First-principles data

| crystal | space group | system | theory | single-atom (Einstein) wavenumber (stiffest axis, with all other atoms held) [cm-1] | single-atom (Einstein) wavenumber (middle axis, with all other atoms held) [cm-1] | single-atom (Einstein) wavenumber (softest axis, with all other atoms held) [cm-1] |
|---|---|---|---|---|---|---|
| zinc-blende Si0.5Ge0.5 | F-43m, cubic | pair made of a silicon vacancy and phosphorus at the germanium position, an ordered alloy, charge +1, C3v symmetry, atom: the defect's P, with 3 Si as neighbours | r²SCAN | 329 | 328 | 212 |